Computed values

WIr2Rh intermetallic in Amm2, neutral V_{W} (site 1 of 2), supercell size: 32 atoms by DFT (r2SCAN) -> avg. 1NN radial relaxation around the defect (+ outward, − inward) 0.002 Å, maximum host-atom displacement Δr_max 0.036 Å
Au3Cu intermetallic in Pm-3m, Ta_{Cu}, 1-in-8 replacement by PET-OMAD-S (machine-learned potential) -> substitution energy E_sub 0.21 eV
LaPdHg intermetallic in P31m, neutral V_{Hg}, supercell size: 27 atoms by hybrid DFT (HSE06) -> density of states N(E) averaged over approximately EF ± 0.4 eV 0.588 states/eV per atom
WMn2Si in Cmmm by PBEsol+DMFT -> calculated band gap 0.00 eV
RuPt intermetallic in P4/nmm, Zn_{Pt}, 1-in-16 replacement by DFT (r2SCAN) -> density of states N(E) averaged over approximately EF ± 0.4 eV 0.871 states/eV per atom
Hg2Zn4SeTe5 in P3m1, neutral Te vacancy (site 3 of 5), 36-atom cell, from the pure elements by r2SCAN+D3(BJ) (remark: doubtful: the cell, or its vacuum, may be too small for this result) -> formation energy E_f 2.02 eV
lanthanum gold germanide La2AuGe in Fm-3m by DFT (r2SCAN) -> density of states N(E) averaged over approximately EF ± 0.2 eV 1.220 states/eV per atom, average band velocity magnitude at EF 2.360 10⁵ m/s
WHfTeS3 in Cm by rVV10 (remark: doubtful: the cell and its end members may not have kept one structure) -> enthalpy of mixing ΔH_mix from the Cm end members WHfTe4 and WHfS4 17.99 meV atom⁻¹
ScTa2Ru intermetallic in Immm, (010) facet, 4.5 Å thick film by DFT (PBEsol) -> density of states N(E) averaged over approximately EF ± 0.2 eV 1.230 states/eV per atom
Mg2LaZn2, (100) film, about 9 Å thick (on the ordered crystal's own axes), with Ce for the outermost La by DFT (PBEsol) -> net magnetic moment μ 0.14 μ_B/atom
CuGaAl intermetallic in P4/nmm, (100) facet, 10.2 Å thick film by DFT (r2SCAN) -> calculated band gap 0.00 eV
In3Ga2Sn2 intermetallic in C2/m, (100) facet, 15.3 Å thick film by DFT (PBEsol) (remark: doubtful) -> density of states N(E) averaged over approximately EF ± 0.2 eV 0.393 states/eV per atom
TiMoSi3C5 in P3m1 by DFT (r2SCAN) -> density of states N(E) averaged over approximately EF ± 0.4 eV 0.319 states/eV per atom
CaPd2InGa intermetallic in P4/nmm by MS-B86bl -> density of states N(E) averaged over approximately EF ± 0.2 eV 0.476 states/eV per atom
yttrium holmium cesium selenide Y2HoCs3Se6 in C2/m by PET-OMat-S+D3(BJ) (machine-learned potential) -> compression modulus 38 GPa
Ag3BrI2 in Imm2 by hybrid DFT (HSE06) -> calculated band gap 2.42 eV
thallium indium bismuth bromide Tl2InBiBr6 in R3, neutral H_{i}, supercell size: 30 atoms by DFT (r2SCAN) -> total spin moment ms of the cell 1 μ_B, highest spin magnetic moment among all atomic sites 0.295 μ_B
Sc5ZrRh4 intermetallic in P4/mmm by DFT (r2SCAN) -> density of states N(E) averaged over approximately EF ± 0.2 eV 0.622 states/eV per atom
chromium selenide Cr7Se8 in C2/m, neutral N_{i}, supercell size: 30 atoms by hybrid DFT (HSE06) -> total spin moment ms of the cell 6.759 μ_B, highest spin magnetic moment among all atomic sites 3.503 μ_B
scandium tin germanide ScSn2Ge in Cmcm by WC (remark: doubtful: it includes the strain energy of another functional's geometry) -> E_form -0.32 eV atom⁻¹
TaW3 intermetallic in P4/mmm, Ti_{W} (next to 8 W), 1-in-24 replacement by DFT (r2SCAN) -> substitution energy E_sub 0.00 eV
tetragonal BeHgS2 in I-42d, silver replacing beryllium, 1-in-8 replacement by r2SCAN-L (remark: doubtful) -> total spin moment ms of the cell 0.334 μ_B, highest spin magnetic moment among all atomic sites 0.061 μ_B
Y2CN2O2 in P-3m1, Se_{N}, 1-in-18 replacement by B3LYP -> calculated maximum gap around the Fermi energy 4.093 eV, calculated energy gap between occupied and unoccupied states 0.000 eV, total spin moment ms of the cell 1 μ_B, highest spin magnetic moment among all atomic sites 0.178 μ_B
Sr2CaPt7Al2 intermetallic in R-3m, Cd_{Al}, with 25% cadmium by DFT (LDA) -> density of states N(E) averaged over approximately EF ± 0.4 eV 0.446 states/eV per atom
Ge5S2Se2Te in Cm by DFT (PBEsol) -> cell length a 6.773 Å, cell length b 3.910 Å, cell length c 16.52 Å
La2FeSnO6 in R-3, (11-20) surface, 8.7 Å film by DFT (r2SCAN) (remark: not the ground state) -> γ_surf 0.91 J/m²
orthorhombic PtSi in Pnma by DFT (PBEsol) -> density of states N(E) averaged over approximately EF ± 0.4 eV 0.248 states/eV per atom, G_VRH 75.04 GPa, Young's modulus E in the Hill approximation 199.7 GPa, VRH Poisson's ratio 0.330, polycrystalline longitudinal sound velocity 4.878 km s⁻¹, aggregate shear-wave velocity VS 2.456 km s⁻¹
TaV2Ir3Rh3Co3 in P-1 by SevenNet-l3i5 (machine-learned potential) -> compression modulus 249 GPa
Si8Ge5Sn3 in P1, neutral Ge vacancy (site 2 of 5), 32-atom cell, from the pure elements by DFT (r2SCAN) -> formation energy E_f 2.87 eV
potassium manganese chloride KMnCl3 in I4/mcm by PBEsol+DMFT -> largest paramagnetic-state d-shell local moment at long times 4.862 μ_B, largest instantaneous d-shell magnetic moment 4.876 μ_B
Pt2AuZn3 intermetallic in P4/mmm, (110) facet, 8.0 Å thick film by BEEF-vdW (remark: doubtful) -> density of states N(E) averaged over approximately EF ± 0.2 eV 0.344 states/eV per atom
antifluorite Mg2Ge in Fm-3m by PET-OMat-S (machine-learned potential) -> cell volume per atom 22.0 A^3/atom